Calculated properties

Formula, Symmetry, System, Theory, Result
ScPb2TaO6, P4/mbm, -, GGA-PBEsol, calculated band gap 1.66 eV
TlKIn₂O₂, "Cm, monoclinic", -, GGA-PBEsol, density of states within about 0.2 eV of the Fermi level 0.133 states/eV per atom
VCu₃, "Fm3̄m, cubic", -, PET-OMat-S (machine-learned potential), bulk modulus 158 GPa
ReFeCoGe, F-43m, -, TM, density of states within about 0.2 eV of the Fermi level 0.575 states/eV per atom; mean Fermi velocity 2.994 10⁵ m/s; spin polarisation near the Fermi level 46.63 %; largest spin moment on one atom 1.604 μB
Fe₃Pd₂Ni, "Imma, orthorhombic", "(001) biaxial strain, ε = +0.8%", GGA-PBEsol, "density of states within about 0.4 eV of the Fermi level 0.731 states/eV per atom; spin polarisation near the Fermi level -51.02 %; largest spin moment on one atom 2.896 μB; energy relative to the unstrained cell 1.110 meV/atom; mean in-plane stress, positive in tension 1.765 GPa"
C6H16Ga2Cl4N2, P-1, on the lattice of C6H16Al2Cl4N2, HSE06+D3, mean distance to the nearest neighbour 1.318 Å; mean distance from the Ga site to its 4 nearest neighbours 2.071 Å
LaBi2O4Cl, P4/mmm, "+1% biaxial strain in the (001) plane, other dimensions held", PBEsol+D3(BJ)-ATM, mean electron mass 0.26 m_e
NbWRuNi₅, "Pmm2, orthorhombic", "(001) biaxial strain, ε = -3%", r²SCAN, "density of states within about 0.2 eV of the Fermi level 1.141 states/eV per atom; energy relative to the unstrained cell 22.61 meV/atom; mean in-plane stress, positive in tension -10.29 GPa"
Na₃Ca₃Sb₂Bi, "P6̄2m, hexagonal", -, GGA-PBEsol, volume 28.7 Å³/atom
Co₄NiAl₅, "P4/mmm, tetragonal", -, PET-OMat-S (machine-learned potential), lowest optical phonon at the zone centre (negative if imaginary) 104.2 cm⁻¹
Fe₂Si₈As₃P₅, "P1, triclinic", ordered P1 structure with 42% unlike-atom pairs, HSE, volume 16.5 Å³/atom
TaMoO₅, "P4/nmm, tetragonal", -, SCAN, density of states within about 0.4 eV of the Fermi level 0.373 states/eV per atom